| formula | case | functional | remark | result |
|---|---|---|---|---|
| clean, unfunctionalized surface of amorphous HfO2 | HfCl4 adsorbed on a full inhibitor layer of aniline (bound by aniline → C6H6N* + H*; 1.7 per nm²), 1.19 nm² surface unit cell, gas-phase pressure of 10 Pa | transition-state theory on optB88-vdW//r2SCAN+rVV10 | not checked against measurements; one patch of a glass that a learned potential made; with estimated vibrations | log10 of the equilibrium fractional coverage of the molecular (non-dissociated) precursor state at 250 °C, ignoring its reactions 0.0 |
| clean (111) facet of Cu | bis(N,N'-diisopropylacetamidinato)manganese adsorbed, 1.48 nm² surface unit cell, gas-phase pressure of 10 Pa | transition-state theory on r2SCAN+rVV10 | crowded by its periodic images; the adsorbed molecule has a nearly broken bond | log10 of the equilibrium fractional coverage of the molecular (non-dissociated) precursor state at 250 °C, ignoring its reactions 0.0 |
| amorphous Si3N4 surface with 4.3 NH2 nm⁻² and 4.3 NH nm⁻² | MoCl5 adsorbed on a full inhibitor layer of phenol (bound by phenol → C6H5O* + H*; 1.7 per nm²), less one molecule per cell,, 1.16 nm² surface unit cell, gas-phase pressure of 10 Pa | transition-state theory on r2SCAN+rVV10 | not checked against measurements; its electronic state is in doubt; one patch of a glass that a learned potential made; the slab has a lower form; with estimated vibrations | log10 of the equilibrium fractional coverage of the molecular (non-dissociated) precursor state at 400 °C, ignoring its reactions -4.0 |
| clean (0001) facet of Ru | H2 adsorbed on a full inhibitor layer of diethyl sulfide (bound by Et2S → C2H5S* + C2H5*; 2.5 per nm²), 1.57 nm² surface unit cell, gas-phase pressure of 10 Pa | transition-state theory on r2SCAN+rVV10 | this method missed its lab check on layers' densities and losses; a bond of the adsorbed molecule is much longer than in the gas; the reference surface relaxed to a lower form | log10 of the equilibrium fractional coverage of the molecular (non-dissociated) precursor state at 250 °C, ignoring its reactions -4.3 |
| clean TiN (100) facet | MoO2Cl2 adsorbed on a full inhibitor layer of pyrrole (bound by pyrrole → C4H4N* + ½ H2; 3.9 per nm²), less one molecule per cell,, 1.78 nm² surface unit cell, gas-phase pressure of 10 Pa | transition-state theory on rev-vdW-DF2//r2SCAN+rVV10 | not checked against measurements; with estimated vibrations | log10 of the equilibrium fractional coverage of the molecular (non-dissociated) precursor state at 400 °C, ignoring its reactions 0.0 |
| clean (111) facet of Pt | tetrakis(dimethylamido)hafnium adsorbed on a full inhibitor layer of butylphosphonic acid (bound by BuPO3H2 → PC4H10O3* + ½ H2; 4.8 per nm²), 1.67 nm² surface unit cell, gas-phase pressure of 10 Pa | transition-state theory on r2SCAN+rVV10 | not checked against measurements; with estimated vibrations | log10 of the equilibrium fractional coverage of the molecular (non-dissociated) precursor state at 250 °C, ignoring its reactions -7.2 |
| hydroxylated wurtzite ZnO(0001), with 5.6 bridging OH per nm² | HfCl4 adsorbed on a full inhibitor layer of butanethiol (bound by BuSH + OH* → C4H9S* + H2O; 5.5 per nm²), 1.44 nm² cell, gas at 10 Pa | transition-state theory on rev-vdW-DF2//r2SCAN+rVV10 | not checked against measurements; the polar slab has an unscreened field; with estimated vibrations | log10 of the equilibrium fractional coverage of the molecular (non-dissociated) precursor state at 250 °C, ignoring its reactions -10.7 |
| amorphous WO3 with an OH density of 4.1 nm⁻², as a model of native W oxide | H2O adsorbed on a full inhibitor layer of butylphosphonic acid (bound by BuPO3H2 + OH* → PC4H10O3* + H2O; 1.4 per nm²), 1.46 nm² surface unit cell, gas-phase pressure of 10 Pa | transition-state theory on optB88-vdW//r2SCAN+rVV10 | r2SCAN+rVV10 missed its lab check on layers' densities and losses; one patch of a glass that a learned potential made | log10 of the equilibrium fractional coverage of the molecular (non-dissociated) precursor state at 250 °C, ignoring its reactions -6.4 |
| bare Mo(110) | MoCl5 adsorbed on a full inhibitor layer of (dimethylamino)dimethyl(octyl)silane (bound by SiMe2(nOct)(NMe2) → SiC12H28N* + ½ H2; 2.6 per nm²), less one molecule per cell,, 1.54 nm² cell, gas at 10 Pa | transition-state theory on optB88-vdW//r2SCAN+rVV10 | not checked against measurements; the inhibitors move aside, over an unknown barrier; with estimated vibrations | log10 of the equilibrium fractional coverage of the molecular (non-dissociated) precursor state at 400 °C, ignoring its reactions 0.0 |
| NH2/H-terminated Si(100)-(2×1) (one of each per dimer, all NH2 on the same side of the dimer row) | RuO4 adsorbed, 1.18 nm² surface unit cell, gas-phase pressure of 10 Pa | transition-state theory on rev-vdW-DF2//r2SCAN+rVV10 | not checked against measurements; a lower, reacted state exists; an electron probably moves on adsorption | log10 of the equilibrium fractional coverage of the molecular (non-dissociated) precursor state at 250 °C, ignoring its reactions -4.8 |
| dehydrated amorphous SiO2 with 1.4 free OH groups per nm² and strained, exposed Si atoms | tricarbonyl(trimethylenemethane)ruthenium adsorbed on a full inhibitor layer of (dimethylamino)trimethylsilane (bound by SiMe3(NMe2) → SiC3H9* + C2H6N*; 0.7 per nm²), 1.45 nm² surface unit cell, gas-phase pressure of 10 Pa | transition-state theory on HSE06-D3(BJ)//r2SCAN+rVV10 | not checked against measurements; one patch of a glass that a learned potential made; the slab has a lower form; with estimated vibrations | log10 of the equilibrium fractional coverage of the molecular (non-dissociated) precursor state at 250 °C, ignoring its reactions -6.9 |
| model native oxide of Cu: Cu2O(100), bridging OH coverage 5.6 per nm² | HfCl4 adsorbed on a full inhibitor layer of acetylacetone (enol) (bound by Hacac + OH* → C5H7O2* + H2O; 2.8 per nm²), less one molecule per cell,, 1.43 nm² surface unit cell, gas-phase pressure of 10 Pa | transition-state theory on optB88-vdW//r2SCAN+rVV10 | not checked against measurements; with estimated vibrations | log10 of the equilibrium fractional coverage of the molecular (non-dissociated) precursor state at 250 °C, ignoring its reactions 0.0 |
| a-MoO3 with 4.1 OH/nm² (Mo native oxide model) | bis(ethylcyclopentadienyl)ruthenium adsorbed on a full inhibitor layer of butanethiol (bound by BuSH + OH* → C4H9S* + H2O; 4.1 per nm²), 1.46 nm² surface unit cell, gas-phase pressure of 10 Pa | transition-state theory on r2SCAN+rVV10 | not checked against measurements; one patch of a glass that a learned potential made; with estimated vibrations | log10 of the equilibrium fractional coverage of the molecular (non-dissociated) precursor state at 250 °C, ignoring its reactions -6.4 |
| clean (110) facet of W | tetrakis(dimethylamido)molybdenum adsorbed on a full inhibitor layer of butanethiol (bound by BuSH → C4H9S* + ½ H2; 6.1 per nm²), 1.48 nm² surface unit cell, gas-phase pressure of 10 Pa | transition-state theory on optB88-vdW//r2SCAN+rVV10 | not checked against measurements; with estimated vibrations | log10 of the equilibrium fractional coverage of the molecular (non-dissociated) precursor state at 250 °C, ignoring its reactions -9.6 |
| SiC (4H polytype, (0001) surface, one OH bound to each top Si) | methoxo(methyl)bis(methylcyclopentadienyl)hafnium adsorbed, 0.98 nm² surface unit cell, gas-phase pressure of 10 Pa | transition-state theory on optB88-vdW//r2SCAN+rVV10 | not checked against measurements; on the hexagonally stacked one of this polytype's two terraces | log10 of the equilibrium fractional coverage of the molecular (non-dissociated) precursor state at 250 °C, ignoring its reactions -5.8 |
| amorphous Al2O3 surface bearing 7.2 OH groups per nm² | diethylzinc adsorbed on a full inhibitor layer of (dimethylamino)trimethylsilane (bound by SiMe3(NMe2) + H* → SiC3H9* + C2H7N; 2.7 per nm²), less one molecule per cell,, 1.11 nm² surface unit cell, gas-phase pressure of 10 Pa | transition-state theory on r2SCAN+rVV10 | not checked against measurements; one patch of a glass that a learned potential made; the slab has a lower form; with estimated vibrations | log10 of the equilibrium fractional coverage of the molecular (non-dissociated) precursor state at 250 °C, ignoring its reactions -2.7 |
| clean c-TaN(100), distorted | tricarbonyl(2,3-dimethylbutadiene)ruthenium adsorbed, 1.54 nm² surface unit cell, gas-phase pressure of 10 Pa | transition-state theory on r2SCAN+rVV10 | not checked against measurements; a structure isn't fully relaxed; includes a rearrangement of the surface; its electronic state is in doubt; the adsorbed molecule has a nearly broken bond; the ideal slab's distortion is peculiar to this cell | log10 of the equilibrium fractional coverage of the molecular (non-dissociated) precursor state at 250 °C, ignoring its reactions 0.0 |
| bare Co(0001) | bis(ethylcyclopentadienyl)ruthenium adsorbed on a full inhibitor layer of bis(dimethylamino)dimethylsilane (bound by SiMe2(NMe2)2 → SiC6H17N2* + ½ H2; 0.7 per nm²), 1.47 nm² cell, gas at 10 Pa | transition-state theory on optB88-vdW//r2SCAN+rVV10 | not checked against measurements; with estimated vibrations | log10 of the equilibrium fractional coverage of the molecular (non-dissociated) precursor state at 250 °C, ignoring its reactions -3.8 |
| amorphous Ta2O5 with 4.7 OH per nm² | H2 adsorbed on a full inhibitor layer of ethanol (bound by EtOH + OH* → C2H5O* + H2O; 4.7 per nm²), 1.27 nm² cell, gas at 10 Pa | transition-state theory on ωB97M-V//r2SCAN+rVV10 | r2SCAN+rVV10 missed its lab check on layers' densities and losses; one patch of a glass that a learned potential made; the slab has a lower form | log10 of the equilibrium fractional coverage of the molecular (non-dissociated) precursor state at 250 °C, ignoring its reactions -7.3 |
| wurtzite CoO(0001) with 5.7 bridging OH per nm² (a model of cobalt's native oxide) | bis(ethylcyclopentadienyl)ruthenium adsorbed on a full inhibitor layer of 3-hexyne (bound by hexyne + H* → C6H11*; 2.8 per nm²), 1.40 nm² cell, gas at 10 Pa | transition-state theory on r2SCAN+rVV10 | not checked against measurements; with estimated vibrations | log10 of the equilibrium fractional coverage of the molecular (non-dissociated) precursor state at 250 °C, ignoring its reactions -8.8 |
| H-capped germanium (100)-(2×1) surface, one H on each atom of the dimers | MoOCl4 adsorbed, 1.28 nm² surface unit cell, gas-phase pressure of 10 Pa | transition-state theory on HSE06-D3(BJ)//r2SCAN+rVV10 | not checked against measurements; an electron probably moves on adsorption; its electronic state is in doubt | log10 of the equilibrium fractional coverage of the molecular (non-dissociated) precursor state at 250 °C, ignoring its reactions -1.7 |
| amorphous TiO2 with 4.1 OH per nm², carrying the product of Ru(acac)2(CO)2 → Ru(acac)2(CO)* + CO | H2 adsorbed, 1.46 nm² surface unit cell, gas-phase pressure of 10 Pa | transition-state theory on r2SCAN+rVV10 | not checked against measurements; one patch of a glass that a learned potential made | log10 of the equilibrium fractional coverage of the molecular (non-dissociated) precursor state at 250 °C, ignoring its reactions -8.1 |
| AlN(0001), with NH2 on three in four of the top Al atoms and NH3 on the rest, carrying the product of N-H* + Mo(NMe2)4 → N-Mo(NMe2)3* + HNMe2 | H2 adsorbed, 1.00 nm² surface unit cell, gas-phase pressure of 10 Pa | transition-state theory on HSE06-D3(BJ)//r2SCAN+rVV10 | not checked against measurements; the polar slab has an unscreened field; the precursor's own reaction is doubtful; the reference surface relaxed to a lower form | log10 of the equilibrium fractional coverage of the molecular (non-dissociated) precursor state at 250 °C, ignoring its reactions -7.1 |
| bare CoSi2(111), ending in a Si-Co-Si trilayer | MoCl5 adsorbed on a full inhibitor layer of (dimethylamino)trimethylsilane (bound by SiMe3(NMe2) → SiC5H14N* + H*; 2.7 per nm²), 1.10 nm² cell, gas at 10 Pa | transition-state theory on r2SCAN+rVV10 | not checked against measurements; the adsorbed precursor is ionized, so this holds only at about one per cell; with estimated vibrations | log10 of the equilibrium fractional coverage of the molecular (non-dissociated) precursor state at 400 °C, ignoring its reactions -5.3 |